ThY2KSb2Te2 (R-3m) / r2SCAN+rVV10 / formation energy -1.45 eV per atom
NiYGe2(131) slab (Cmcm) / PET-MAD, on structures that it relaxed and DFT didn't (remark: on (131), next to Ni and Y) / energy of H2's fragments side by side by a learned potential, which relaxed the structures -0.52 eV
Cs12HfSiTe2F16 (Cmmm), (110) surface / r2SCAN+rVV10 (remark: the crystal distorts in a learned potential) / semilocal electron affinity -0.28 eV / semilocal ionisation energy 2.75 eV
PdRuSi2 (P21) / r2SCAN / formation energy -0.55 eV per atom
B2 MgAg (Pm-3m) / r2SCAN / shear modulus 32 GPa / Young's modulus 84 GPa
Fe9O10 (P-1) / r2SCAN+U+rVV10 / density 5.46 g/cm³ / energy above competing phases 48 meV/atom
SnP2N4 (Cmm2), (221) surface / r2SCAN+rVV10 (remark: may be polar) / surface energy 1.68 J/m²
ScTh2Ba2Sb3S2 (I4/mmm) / r2SCAN+rVV10 / density 6.54 g/cm³ / energy above competing phases 52 meV/atom / cohesive energy 5.18 eV/atom / states at Fermi level 0.38 per eV per atom